First-principles data

## LaTlOSe<sub>2</sub> [Aem2]
HSE06 hybrid DFT results
electron effective mass: 1.32 m_0

## K2Mg2AsP [P21/m], 2 + 2 superlattice
r2SCAN meta-GGA results
atomic volume: 26 Å3/atom